First-principles data

aqueous cleavage of the Ge-O bond of Ge(GeH3)3-OGeH3 (a cluster model of germanium's native oxide) by HF with H3O⁺, 3 further explicit waters, etchant at 1 mol/L, its parts already together, associative path
functional: ωB97M-V/SMD//B3LYP-D4
remark: this method missed its lab check
electronic energy ΔE of transition state 1 (hydrogen transfer and Ge–F bond formation) referenced to the free reactants: -57.6 kJ/mol
electronic energy of the adduct intermediate relative to the separated reactants: -65.2 kJ/mol
electronic energy of the post-reactive complex measured from the reactants at infinite separation: -70.6 kJ/mol

H_i in a-In-Hf-Zn-O (In:Hf:Zn = 3:1:2), 145-atom sample no. 6
functional: r2SCAN + transition-state theory
remark: a learned potential made the glass; the activation energy is too high, to judge by measurements on In-Ga-Zn oxides; corrected for the glass's own relaxation
Ea of defect diffusion in charge state +1, 100–400 °C: 1.65 eV
log₁₀(D₀ / cm² s⁻¹) for charge state +1, 100–400 °C: -0.9

elementary step MoI4* → MoI3* + I* on Zn-covered Mo(110) with 14.3 preadsorbed Zn atoms per nm², 1.12 nm² cell
functional: harmonic transition-state theory on RPBE//rev-vdW-DF2
remark: may be too fast, as any rise to the separated fragments isn't counted
decadic logarithm of the forward rate coefficient in s⁻¹ at 200 °C: 9.6
decadic logarithm of the forward rate coefficient in s⁻¹ at 300 °C: 10.1
decadic logarithm of the forward rate coefficient in s⁻¹ at 400 °C: 10.5
log10 γ at 300 °C, γ = reaction probability per gas-surface collision: -1.2

interstitial O near the interface of amorphous Al2O3 on monolayer MoS2, 2.1 Å into the amorphous Al2O3 from interface 1, bonded to 1 Al + 1 O at charge +2, bonded to 2 Al + 1 H at charge -2
functional: HSE06+D3(BJ)
remark: one site in one model; its depth differs with its charge
net spin moment of the cell at charge +1: 1 μB
closest-neighbor bond length of the O atom, to another O, charge state +1: 1.336 Å
IAO charge of the O atom, charge state +1: -0.09 e
highest Hirshfeld atomic spin density, on O, q = +1: 0.70 μB

orthorhombic hafnia in Pca21, silicon-fluorine pair (Si_Hf–F_O), charge 0, spin 1/2, on the O site with 3 Hf at a mean 2.10 Å, about C1 symmetry, nucleus: O with 3 Hf at 2.06 to 2.11 Å, 3.0 Å from the atom with the most spin
functional: PBEsol on HSE06 geometries
remark: this charge is never the stable one; the electron may be partly the host's own
¹⁷O isotropic hyperfine coupling constant: -26.8 MHz
electron–nuclear dipolar coupling constant T for ¹⁷O (A∥ = A_iso + 2T): -3.30 MHz
eQV_zz/h at the ¹⁷O nucleus: 1.25 MHz
net unpaired spin inside the atomic Voronoi polyhedron: 0.047 electrons

amorphous Ga-Zn-O with Ga:Zn = 1:2, Zn atom (bonded to 4 O; 3.55 Å from the defect) at interstitial H (charge -1; as a hydroxyl; nearest metals Zn at 2.4 Å, Ga at 2.6 Å, Zn at 2.6 Å, Ga at 2.6 Å and Zn at 3.0 Å)
functional: LAK on r2SCAN geometries
remark: such values missed their lab check; a learned potential made the glass; metals trap two of the electrons, and in HSE06 such forms are almost never as stable as charge +1; the sign means little, as η is near 1
⁶⁷Zn quadrupolar coupling constant C_Q: 22.9 MHz

β-silicon nitride, interstitial platinum atom, neutral, 1e20 defects/cm³
functional: PBEsol (partly with r2SCAN force constants) + T-matrix and Boltzmann transport
remark: the same calculation in r2SCAN missed its lab check; the change in the bonds probably reaches beyond the atoms calculated; this method makes the pure crystal's conductivity far too high
mean defect-induced phonon scattering rate at 2 THz: 110 ns⁻¹
mean defect-induced phonon scattering rate at 3 THz: 17 ns⁻¹
mean defect-induced phonon scattering rate at 4 THz: 17 ns⁻¹
mean defect-induced phonon scattering rate at 6 THz: 64 ns⁻¹
mean defect-induced phonon scattering rate at 8 THz: 99 ns⁻¹
mean defect-induced phonon scattering rate at 12 THz: 85 ns⁻¹

B-O bond breaking by aqueous HF etchant in a B(OH)2-OSi(OH)3 cluster model of BSG (borosilicate glass), 4 further explicit waters, etchant at 1 mol/L, associative path
functional: PBE0-D3(BJ)/SMD//B3LYP-D4
remark: this method missed its lab check
Gibbs energy change ΔG for forming the prereaction complex from the separated reactants at 25 °C: 13.5 kJ/mol
ΔG of TS1 for B-F bond formation at 25 °C with respect to the separate reactants: 48.2 kJ/mol
ΔG of the first intermediate (adduct) vs. separated reactants at 25 °C: 16.5 kJ/mol
ΔG of TS2 vs. separated reactants (H transfer, 25 °C): 30.6 kJ/mol
relative Gibbs energy of the adduct INT2 (25 °C, separated reactants as zero): 31.6 kJ/mol
TS3 free energy vs. free reactants (B-O bond rupture, 25 °C): 40.9 kJ/mol

amorphous In-Zn-O with In:Zn = 2:1, Zn atom (bonded to 4 O; 3.65 Å from the defect) at an O vacancy (charge 0; the missing O was bonded to 3 In; nearest metals In at 1.3 Å, In at 1.7 Å, In at 3.4 Å, Zn at 3.5 Å and In at 3.5 Å)
functional: HSE06 on r2SCAN geometries
remark: such values missed their lab check; a learned potential made the glass; the structure isn't a minimum in HSE06; it may ionize in a larger cell; includes a lasting rearrangement of the glass
⁶⁷Zn quadrupolar coupling constant C_Q: 7.5 MHz

glassy Ga2O3, O atom (bonded to 3 Ga at 1.86 to 1.92 Å) (the lower in coupling of 2 such), defect-free, quenched sample 7
functional: r2SCAN with semicore states
remark: such values missed their lab check; a learned potential made the glass
¹⁷O quadrupolar coupling constant C_Q: 6.48 MHz

SiO2(101) surface (α-cristobalite) bearing 4.9 OH/nm² as single silanols, reaction O-VO(OiPr)2* → O-VHO(OiPr)* + Me2C=O (β-hydride elimination; following O-H* + VO(OiPr)3 → O-VO(OiPr)2* + iPrOH; the grafted V is bonded to one O of the surface), 1.63 nm² cell
functional: transition-state theory on HSE06-D3(BJ)//r2SCAN+rVV10
remark: not checked against measurements; the products lie above the transition state
log10[k(100 °C)/s⁻¹]: -12.6
log10[k(200 °C)/s⁻¹]: -7.2
log10[k(300 °C)/s⁻¹]: -3.6
log10[k(400 °C)/s⁻¹]: -1.1

non-crystalline In–Ga–Zn oxide with [In]:[Ga]:[Zn] = 3:1:2, In atom (bonded to 5 O; 3.90 Å from the defect) at an O vacancy holding two H (charge +2; as one H on metal and a hydroxyl; the missing O was bonded to 4 In; nearest metals In at 2.1 Å, In at 2.3 Å, In at 2.3 Å, In at 2.6 Å and Ga at 3.5 Å)
functional: HSE06 on r2SCAN geometries
remark: such values missed their lab check, which had only other elements; a learned potential made the glass; the sign means little, as η is near 1
¹¹⁵In quadrupolar coupling constant C_Q: -195 MHz

wurtzite aluminum nitride in P63mc, lithium-boron pair (Li_Al–B_Al), charge -2, atom: N with 1 B at 1.54 Å, 2 Al at 1.86 to 1.87 Å and 1 Li at 2.12 Å, 1.5 Å from the defect
functional: HSE06 ΔSCF on r2SCAN geometries
remark: such values missed their lab check
N 1s binding energy shift with respect to the pristine bulk: -1.68 eV

gas-phase reaction InMeF2 → InMeF + F
functional: a collision-limit estimate on ωB97M(2)//PBE0-D3(BJ)
remark: not checked against measurements
upper-limit estimate of log10(k∞ / s⁻¹) at T = 200 °C: -34.1
upper-limit estimate of log10(k∞ / s⁻¹) at T = 300 °C: -25.1
upper-limit estimate of log10(k∞ / s⁻¹) at T = 400 °C: -18.8

wurtzite ZnO, clean (10-10) surface, ordered monolayer of the thiol C12H10S (R-SH → RS* + H*, R = biphenyl-4-yl, H* on a surface anion), 2.98 molecules per nm², 1 per cell
functional: optB88-vdW on rev-vdW-DF2 geometries
remark: this kind of calculation missed its lab check; such changes were mostly too negative
coating-induced work function change Δφ from the vacuum level shift under flat-band conditions: -0.71 eV

gas-phase ligand exchange AlH(CH3)2 + CH3C(O)OH → AlH(CH3C(O)O)(CH3) + CH4
functional: transition-state theory with Eckart tunneling on PW6B95-D3(BJ)//ωB97X-D3(BJ)
remark: the same calculation in ωB97M-V missed its lab check on rates; in ωB97M-V at 300 °C it's limited by collisions, so only an upper bound; overstated, as the saddle lies below the reactants
log₁₀ of the second-order rate constant (cm³ molecule⁻¹ s⁻¹) in the infinite-pressure limit at 100 °C: -9.4
log₁₀ of the second-order rate constant (cm³ molecule⁻¹ s⁻¹) in the infinite-pressure limit at 200 °C: -9.3
log₁₀ of the second-order rate constant (cm³ molecule⁻¹ s⁻¹) in the infinite-pressure limit at 300 °C: -9.3
log₁₀ of the second-order rate constant (cm³ molecule⁻¹ s⁻¹) in the infinite-pressure limit at 400 °C: -9.5

hexacoordinate site on the (100) face of ScF3, reaction ScBr2* + F* → Sc vacancy + ScFBr2(g) at a top Sc atom (originally bonded to 6 F), 1.62 nm² cell
functional: rev-vdW-DF2//r2SCAN+rVV10
remark: not checked against measurements; includes a rearrangement of the surface; the vacancy's form may be peculiar to r2SCAN+rVV10
desorption energy (E_des) of the etch product: 4.37 eV

bare GaN(10-10), C atom (bonded to 3 H and In; C-In 2.17 Å) of intact adsorbed InMe3, coverage 1.01 per nm²
functional: HSE06 ΔSCF on r2SCAN+rVV10 geometries
remark: not checked against measurements; at best metastable, as a reacted form is lower
shift in carbon 1s binding energy from that of carbon bonded to 3 H and In in trimethylindium vapour: -1.13 eV

2H-MoTe2 (P63/mmc) with a substitutional Sb_Te density of 2.6×10²⁰ cm⁻³ (1% of the Te sublattice), bulk layered crystal, periodic array of neutral dopants, at the undoped r2SCAN+rVV10 lattice, no spin-orbit coupling
functional: r2SCAN on r2SCAN+rVV10 geometries
remark: the same calculation in HSE06 missed its lab check; the mass is rough, as the band is strongly mixed; the sampled k-points may miss some valleys
optical effective mass of the valence-band holes: 1.34 m_0
Drude plasma frequency: 0.517 eV

a-SiOₓ (x = 1.75, Si40O70 model), one triplet O2 molecule
functional: transition-state theory on r2SCAN on r2SCAN+rVV10 geometries
remark: not checked against measurements; the glass is a bond-switching model; the search can miss sites where the gas takes an electron or reacts; uncertain by an order of magnitude or more; a real film may be far more permeable
log₁₀[P/(mol m⁻¹ s⁻¹ Pa⁻¹)] for the dilute gas at 200 °C, 5-cell median: -25.9
log₁₀[P/(mol m⁻¹ s⁻¹ Pa⁻¹)] for the dilute gas at 400 °C, 5-cell median: -22.6
log₁₀[P/(mol m⁻¹ s⁻¹ Pa⁻¹)] for the dilute gas at 900 °C, 5-cell median: -19.2

non-crystalline In–Ga–Zn oxide with [In]:[Ga]:[Zn] = 1:4:1, O atom (bonded to 1 Ga and 3 Zn; 2.13 Å from the defect) at interstitial H (charge +1; as a hydroxyl; nearest metals Zn at 2.4 Å, Ga at 2.5 Å, Ga at 2.5 Å, In at 2.7 Å and In at 2.8 Å)
functional: LAK on r2SCAN geometries
remark: such values missed their lab check; a learned potential made the glass; the sign means little, as η is near 1
¹⁷O quadrupolar coupling constant C_Q: -2.52 MHz

hexagonal niobium nitride in P-6m2, vacancy-mediated cadmium diffusion, on Nb's site, paired with a vacancy of Nb
functional: optB86b-vdW on r2SCAN geometries
remark: not checked against measurements
vacancy–solute binding energy, positive for attraction: 0.59 eV

gas-phase ion-pair formation e⁻ + ZnCl2(NCMe) → ZnCl2⁻ + MeCN⁺ + e⁻, NCMe: acetonitrile
functional: CCSD(T)//ωB97X-D3(BJ)
remark: not checked against measurements
Eth (thermochemical, 0 K): 11.78 eV

cubic hafnium carbide in Fm-3m, substitutional iron on the hafnium site
functional: r²SCAN
Bader charge on Fe: 1.14 e
magnetic moment on the Fe atom: 2.76 μB
relaxation volume: -5.8 Å3
shortest Fe-C interatomic distance: 2.26 Å